First-principles data

crystal  symmetry  functional  remark  result
tetragonal ScBa2O3F  No. 107  DFT (r2SCAN)  -  electron effective mass 0.57 m_e
orthorhombic calcium nickel silicide Ca4Ni4Si3  No. 63  DFT (r2SCAN)  -  states at the Fermi level per eV per atom of its element (Ca 3d) 0.23; states at the Fermi level per eV per atom of its element (Ni 3d) 0.43; states at the Fermi level per eV per atom of its element (Si 3p) 0.36
monoclinic Ca-Ir-Pd compound Ca8Ir2Pd  No. 8  DFT (r2SCAN)  -  mean Bader charge (Ca) 1.15 e; mean Bader charge (Ir) -3.38 e; mean Bader charge (Pd) -2.43 e
orthorhombic Ba-Ca-Pt-Ga compound BaCaPt2Ga4  No. 38  DFT (r2SCAN)  metallic, and in good metals electrons carry most of the heat  bulk over shear modulus 2.43; longitudinal sound speed 3.48 km/s; transverse sound speed 1.79 km/s; mean sound speed 2.01 km/s; Debye temperature 214 K; minimum lattice thermal conductivity 0.50 W/(m K)
monoclinic silver tantalum telluride AgTa2Te4  No. 6  r2SCAN+rVV10  -  states at Fermi level with spin-orbit coupling 0.36 per eV per atom
Sc2Zn16Ge  R3m  DFT (r2SCAN)  -  elastic constant (C11) 159 GPa; elastic constant (C12) 61.2 GPa; elastic constant (C13) 55.9 GPa; elastic constant (C33) 195 GPa; elastic constant (C44) 63.9 GPa; elastic constant (C14) 0.6 GPa
tetragonal Zr-Ru-Cu compound Zr4RuCu3  No. 123  DFT (r2SCAN)  -  resistivity times mean free path along worst axis 11.7 ×10⁻¹⁶ Ω m²
monoclinic scandium platinum silicide Sc2Pt2Si  No. 15  DFT (r2SCAN)  -  states at the Fermi level 0.43 per eV per atom
tetragonal Zr-Co-Pd compound Zr5Co2Pd  No. 140  DFT (r2SCAN)  -  largest spin moment within a sphere 0.39 μB; best other order less best altermagnet -0.6 meV per magnetic atom
monoclinic Cu2SiTe3  No. 9  r2SCAN+rVV10  -  distance to the next valence band 0.06 eV
monoclinic sodium copper chromium telluride NaCuCrTe3  No. 11  hybrid DFT (HSE06)  -  calculated band gap 0.00 eV
orthorhombic Co-Ni-Ir compound CoNi5Ir6  No. 71  DFT (r2SCAN)  -  field gradient Vzz (Co) 2.18 ×10²¹ V/m²; field gradient's asymmetry (Co) 0.09; quadrupole coupling size (Co) 22.2 MHz; highest NQR line (Co) 4.75 MHz